| crystal | symmetry | functional | wavelength (dip in reflectance) [nm] | reflectance (dip in reflectance) [%] |
|---|---|---|---|---|
| HfPt9Zn2 | P4/mmm | r2SCAN | 700 | 51 |
| YHfZr2N4 | R3m | r2SCAN | 390 | 5 |
| Mg5Cu6Zn | Immm | r2SCAN | 640 | 65 |
| cubic SrCaMgZn | #216 | r2SCAN | 690 | 55 |
| tetragonal Y2Ni4InSn3 | #115 | r2SCAN | 420 | 38 |
| cubic K4IrH6 | #229 | r2SCAN | 600 | 1 |
| tetragonal Sc4HfIr5 | #123 | r2SCAN | 420 | 34 |
| monoclinic Y4GeSbTe2 | #10 | r2SCAN+rVV10 | 430 | 31 |
| rhombohedral CaMg2Zn9 | #166 | r2SCAN | 700 | 66 |
| monoclinic TiSe | #11 | r2SCAN+rVV10 | 470 | 29 |
| Yb2CdGe2 | P4/mbm | r2SCAN | 520 | 39 |
| orthorhombic Sr2PdPt2 | #71 | r2SCAN | 550 | 40 |